Calculated properties

According to PBE, Al substituting for Si in Co2Si [Pnma] (1 in 8) has an electronic density of states near the Fermi level (within about 0.4 eV) of 0.997 states/eV per atom, a spin polarisation of the electronic states near the Fermi level of -11.58 %, a net spin magnetic moment per cell of 5.778 μ_B and a maximum local spin moment of 0.577 μ_B. At the PBE+D3(BJ) level, a neutral S-on-Mo antisite in TiMoS3Se [P3m1] (24-atom cell) (remark: doubtful) shows an electronic density of states near the Fermi level (within about 0.4 eV) of 0.469 states/eV per atom. At the rev-vdW-DF2 level, the $\mathrm{Pt_{W}}$ (q = 0) defect in PtS$_{3}$TeW [#156] (24-site supercell) shows an electronic density of states near the Fermi level (within about 0.4 eV) of 0.628 states/eV per atom. According to PBE, Br$_{2}$ClCsSc [#65] (+2.25% biaxial strain in the (110) plane) has an electronic density of states near the Fermi level (within about 0.4 eV) of 0.562 states/eV per atom.